{"formula": "Cs2Al2Se3S", "sg": "Pm, #6", "xc": "r2SCAN meta-GGA", "median energy of the optical transitions [eV]": 7.128}